Computed values

An O atom (neighbours Ga at 1.84 Å (which has 4 O), Zn at 1.89 Å (3 O), In at 2.09 Å (4 O); 2.82 Å from the defect) at an O vacancy (charge +2; the missing O was bonded to 1 In, 1 Ga and 1 Zn; nearest metals In at 2.3 Å, Zn at 2.4 Å, Ga at 2.7 Å, Zn at 2.9 Å and Zn at 3.5 Å) in amorphous InGaZnO4 of low density (4.75 g/cm³) (1 eV broadening, energy scale calibrated to ZnO's measured peak) was studied in LAK with a full core hole on r²SCAN geometries (remark: such values missed their lab check; a learned potential made the glass; includes a lasting rearrangement of the glass), where its oxygen K-edge XAS onset (0.25 Mb cross-section threshold) equals 531.94 eV, its center of gravity of the O K-edge absorption from 528 to 548 eV equals 538.54 eV, its oxygen K-edge absorption peak energy (1st of 3 peaks) equals 533.0 eV, its O K-edge NEXAFS peak energy (2nd peak out of 3) equals 535.4 eV and its energy position of peak 3 of 3 in the O K-edge absorption spectrum equals 537.4 eV.